Formula  Symmetry  System  Functional  Result
Tl₂BrCl  No. 109  -  r²SCAN+rVV10  volumetric mass density 6.94 g/cm³; energy above the convex hull of competing phases 26 meV atom⁻¹; cohesive energy (E_coh) 2.93 eV/atom
Ca₃MoO₆ (calcium molybdenum oxide)  No. 14  -  r²SCAN  ΔEf -2.93 eV/atom
BeSiN₂  No. 156  -  r²SCAN  magnetization M 0.00 μB/atom
CaBe₂As₂ (calcium beryllium arsenide)  No. 164  -  HSE06  calculated min. direct gap 2.15 eV
intermetallic U₂ReOs₂  No. 63  -  r²SCAN  volume 17.4 Å3/atom
Li3Ni2TaO6  Fddd  -  r²SCAN+U  ΔEf -2.25 eV/atom
ZnGaAsTe  Pmn21  -  r²SCAN+rVV10  volumetric mass density 5.57 g/cm³; energy above the convex hull of competing phases 35 meV atom⁻¹; cohesive energy (E_coh) 3.02 eV/atom
Y3SbSe6  Pm  -  r²SCAN+rVV10  volumetric mass density 5.00 g/cm³; energy above the convex hull of competing phases 56 meV atom⁻¹; cohesive energy (E_coh) 4.86 eV/atom
double perovskite Cs₂CuInBr₆  -  -  PBE0  ΔEf -1.28 eV/atom
EuBrCl  No. 62  -  r²SCAN+U, with Eu²⁺ and U = 5 eV  r2SCAN+U bandgap with 4f electrons treated as valence 3.43 eV
Lu₂O₂(CN₂)  No. 164  -  PBE  magnetization M 0.00 μB/atom
CaCu5-type GdFe5  P6/mmm  -  r²SCAN  volumetric mass density 7.98 g/cm³; cohesive energy (E_coh) 4.55 eV/atom; N(EF) 0.72 per eV per atom
ThCoIrSi₂ (thorium cobalt iridium silicide)  No. 129  without spin polarization  r²SCAN  volumetric mass density 10.84 g/cm³; cohesive energy (E_coh) 6.31 eV/atom; N(EF) 0.838 per eV per atom
LiAuS₂ (lithium gold sulfide)  No. 12  -  HSE06  calculated band-gap energy 0.70 eV
V₂MoO₆ (vanadium molybdenum oxide)  No. 136  -  r²SCAN  volume 10.3 Å3/atom
WMnB (tungsten manganese boride)  No. 83  -  r²SCAN  magnetisation μ_0M computed with the r²SCAN functional 0.00 T